{"compound": "amorphous SiO2 with 4.1 OH/nm²", "system": "band of the O-H stretch of weakly hydrogen-bonded OH bonded to Si (one mode per cell) at the reacting site after the step O-H* + Si(nPr)Cl3 → O-Si(nPr)Cl2* + HCl, slab model with a cell area of 1.5 nm²", "method": "rev-vdW-DF2", "remark": "one small patch, and a learned potential made the glass; the product may have lower forms", "⟨d⟩ of the stretching bonds [Å]": 0.980}
{"compound": "diamond(100)-(2×1), with one H on each dimer atom", "system": "band of the C-H stretch of CH bonded to three C (mixed with the motion of the slab's own bonds; 16 modes per cell), slab model with a cell area of 1.0 nm²", "method": "rev-vdW-DF2", "⟨d⟩ of the stretching bonds [Å]": 1.106}
{"compound": "otherwise hydrogen-covered silicon (110) face", "system": "band of the antisymmetric Si-H stretch of SiH3 bonded to Ge (one mode per cell) at the reacting site after the step SiH4(g) → SiH3* + H* (at two bonded surface atoms (bare Ge and bare Ge)), slab model with a cell area of 1.3 nm²", "method": "PBEsol", "remark": "the product may have lower forms", "⟨d⟩ of the stretching bonds [Å]": 1.497}
{"compound": "fluorinated α-Al2O3(0001), with 15.3 bridging F per nm²", "system": "band of the antisymmetric Al-F stretch of F bonded to two Al (mixed with the motion of the slab's own bonds; skeletal bend at Al bonded to three F and three O; the lower in wavenumber of 2 such; 8 modes per cell), 1.4 nm² cell", "method": "PBEsol", "⟨d⟩ of the stretching bonds [Å]": 1.825}
{"compound": "Ge(100)-(2×1), with one H on each dimer atom", "system": "band of the N-C stretch of CH2 bonded to C and N (mixed with the N-C stretch of CH3 bonded to N; skeletal bend at Hf bonded to Ge and three N; one mode per cell) at the reacting site after the step Ge-H* + Hf(NEtMe)4 → Ge-Hf(NEtMe)3* + HNEtMe, 1.3 nm² cell", "method": "rev-vdW-DF2", "remark": "the product may have lower forms", "⟨d⟩ of the stretching bonds [Å]": 1.459}
{"compound": "NH2/NH-terminated β-Si3N4(0001) (6.0 NH2 nm⁻², 6.0 NH nm⁻²)", "system": "band of the Si-C stretch of CH2 bonded to C and Si (mixed with the skeletal bend at Si bonded to C, two Cl and N; 2 modes per cell) at the reacting site after the step N-H* + Si(nPr)Cl3 → N-Si(nPr)Cl2* + HCl, slab model with a cell area of 1.5 nm²", "method": "PBEsol", "remark": "the product may have lower forms", "⟨d⟩ of the stretching bonds [Å]": 1.860}
{"compound": "bare AlN(10-10)", "system": "band of the Mo-O stretch of O bonded to Al and Mo (mixed with the Al-O stretch of O bonded to Al and Mo; one mode per cell) at the reacting site after the step MoO2Cl2 → MoO2Cl* + Cl*, slab model with a cell area of 0.9 nm²", "method": "r²SCAN+rVV10", "remark": "the product may have lower forms", "⟨d⟩ of the stretching bonds [Å]": 1.830, "Cartesian IFC between the bonded atoms in the bond direction [eV/Å²]": 24.7, "band composition (share of the assigned motion) [%]": 50}
{"compound": "OH-terminated monoclinic HfO2(001) (7.6 bridging OH nm⁻²)", "system": "band of the Si-O stretch of O bonded to two Hf and Si (mixed with the skeletal bend at Si bonded to three C and O; one mode per cell) at the reacting site after the step O-H* + SiMe3(NMe2) → O-SiMe3* + HNMe2, slab model with a cell area of 1.1 nm²", "method": "PBEsol", "remark": "the product may have lower forms", "⟨d⟩ of the stretching bonds [Å]": 1.682}